Calculations on the Zr-Ni-Sn compound Zr2Ni2Sn in P42/mnm with HSE06 (remark: doubtful: it includes the strain energy of another functional's geometry) yield a formation energy of -0.6 eV/atom. With PBEsol, we obtain for Ca6SnSiO2 in Pmma a formation energy of -1.6 eV/atom. With PBEsol, we obtain for BaSrCd2Cr4O16 in P-4m2 a formation energy of -2.0 eV/atom. With HSE06, we obtain for Li2BaGeO4 in I-42m a formation energy of -2.2 eV/atom. With HSE06+D3(BJ), we obtain for W3S4Te2 in Cm (remark: doubtful: it includes the strain energy of another functional's geometry) a formation energy of -0.7 eV/atom. With WC, we obtain for the Mg-Y-Au compound Mg2YAu2 in I4/mmm (remark: doubtful: it includes the strain energy of another functional's geometry) a formation energy of -0.6 eV/atom. Calculations on a two-dimensional (2D) nanosheet of As2Se3 (arsenic triselenide) in C2/m (1 layer) with PBEsol+D3 (remark: doubtful: it includes the strain energy of another functional's geometry) yield a formation energy of 0.0 eV/atom. With PBEsol, we obtain for the Ba-Au-In-Sn compound BaAu2InSn in I-4m2 a formation energy of -0.6 eV/atom. With MACE-MPA-0+D3(BJ) (machine-learned potential), we obtain for Ba2LaTaO6 in C2/m a formation energy of -3.3 eV/atom. Calculations on TaPt2Se2S3Te in Cm with rev-vdW-DF2 yield a formation energy of -0.5 eV/atom. Calculations on Na2TiF6 (sodium hexafluorotitanate) in P-31m with LDA yield a formation energy of -3.4 eV/atom. Calculations on Hf2Ti5N7 (hafnium titanium nitride) in R-3m with SCAN+rVV10 (remark: doubtful: it includes the strain energy of another functional's geometry) yield a formation energy of -2.0 eV/atom. Calculations on a sheet of Zr3NbS8 in R-3m (1 layer) with rev-vdW-DF2 yield a formation energy of -1.5 eV/atom. Calculations on Zr4InGe in P4/mcc with LDA (remark: doubtful: it includes the strain energy of another functional's geometry) yield a formation energy of -0.5 eV/atom. With mBEEF, we obtain for a two-dimensional (2D) nanosheet of Cu2TeCl6 in R-3 (1 layer) (remark: doubtful: it includes the strain energy of another functional's geometry) a formation energy of -0.6 eV/atom. Calculations on the Rh-Ni-Al compound Rh5NiAl4 in P4/mmm with HSE06 (remark: doubtful: it includes the strain energy of another functional's geometry) yield a formation energy of -1.1 eV/atom. Calculations on TiTe4 (titanium telluride) in P4/mcc with OFR2 yield a formation energy of -0.5 eV/atom. With MS1, we obtain for Y2Sc2CSb2 in I4/mmm (remark: doubtful: it includes the strain energy of another functional's geometry) a formation energy of -1.0 eV/atom. With MACE-MPA-0+D3(BJ) (machine-learned potential), we obtain for HfZr2TiSi4O16 in P-4m2 a formation energy of -3.3 eV/atom. Calculations on La3SmN4 (lanthanum samarium nitride) in Pm-3m with PBEsol yield a formation energy of -1.3 eV/atom. Calculations on Pb2CdSTe2 in P-3m1 with PBEsol yield a formation energy of -0.4 eV/atom. With rSCAN, we obtain for Ba2Mg2PbGe in Imma (remark: doubtful: it includes the strain energy of another functional's geometry) a formation energy of -0.6 eV/atom. With PBEsol, we obtain for the Ti-Nb compound Ti3Nb2 in I4/mmm a formation energy of 0.1 eV/atom. With SevenNet-l3i5 (machine-learned potential), we obtain for Ta2VIr3Rh3Co3 in P-1 a formation energy of -0.4 eV/atom.